First-principles data

cubic BaF2(110)/ferroelectric orthorhombic ZrO2(110) junction, coincidence cell 2 | r2SCAN+rVV10 | work of separation: 1.19 J/m2 | minimum interfacial distance: 2.12 Å | interface dipole barrier: -1.70 eV
fcc Ag(100)/tetragonal SnF4(001) junction | r2SCAN+rVV10 | minimum interfacial distance: 2.53 Å | interface dipole barrier: -2.63 eV
phosphorene on WSi2N4 | r2SCAN+rVV10 with HSE06 band edges | Ec(top layer) - Ec(bottom layer): -0.858 eV
bcc Mo(110)/orthorhombic YF3(010) junction | r2SCAN+rVV10 (remark: this method failed a lab check: work of separation) | work of separation: 0.811 J/m2
cubic CdS(110)/cubic BaZrO3(110) junction | r2SCAN+rVV10 | work of separation: 1.18 J/m2 | minimum interfacial distance: 2.43 Å | interface dipole barrier: 0.954 eV
orthorhombic BeGeN2 (Pna21, #33) | DFT-r2SCAN | mass per unit volume: 4.93 g/cm^3 | ΔE vs. competing phases: -165 meV/atom | cohesive energy Ec: 5.05 eV per atom
Pm-3m LaAlO3(100) on C2/c BiVO4(010) | r2SCAN+rVV10 | work of separation: 1.66 J/m2 | minimum interfacial distance: 2.10 Å | interface dipole barrier: -1.42 eV
interface between Au3Ta and HfO2 | DFT-r2SCAN (remark: a learned potential made the glass; this method failed a lab check: effective work function on HfO₂) | effective workfunction Φ_eff: 4.39 eV